First-principles data

Task: estimate the PBEsol ΔSCF on r²SCAN+rVV10 geometries result for a C atom (in C5H7O2, which has no bond to the surface; bonded to O and 2 C; one of 2 alike) of reacted acetylacetone (enol) (split into C5H7O2 (with no bond to the surface) and H (on N)) on β-Si3N4 (0001) with surface densities of 6.0 nm⁻² for NH2 and 6.0 nm⁻² for NH (adsorbate coverage of 0.67 per nm²) (remark: not checked against measurements; other products may be lower).
Answer: core-level C 1s binding-energy shift relative to C bonded to O and 2 C in gaseous Hacac, C-O 1.25 Å, C-C 1.43 to 1.50 Å -2.40 eV